Compound; System; Functional; Remark; Energy of the crystal that it was cut from relative to the bulk monoclinic (P21/c) phase [meV per cation]
slab model of the orthorhombic Pca21 ZrO2 (011) surface (free-standing, 8 cation layers); polar axis c, with 5 H2O taken up on each face per 38 Å² cell; one-shot HSE06 on r2SCAN+rVV10 orbitals and geometries; not checked against measurements; 62.4